Computed values

PBEsol predicts that a CuInP2S6-type monolayer of CuBiP2Se6 at the transition state of uniform polarization reversal (the polar form is taken with its dipole pointing up, doped by two symmetric gates, carriers at 300 K, atoms held fixed) (remark: not checked against measurements) has an electronic free energy relative to its polar form with 10×10¹³ holes per cm² of -82.93 meV per 10-atom cell, an electronic free energy relative to its polar form with 3×10¹³ holes per cm² of -6.41 meV per 10-atom cell, an electronic free energy relative to its polar form with 1×10¹³ holes per cm² of 21.61 meV per 10-atom cell, an electronic free energy relative to its polar form with no carriers of 36.84 meV per 10-atom cell, an electronic free energy relative to its polar form with 1×10¹³ electrons per cm² of 39.91 meV per 10-atom cell and an electronic free energy relative to its polar form with 3×10¹³ electrons per cm² of 39.61 meV per 10-atom cell.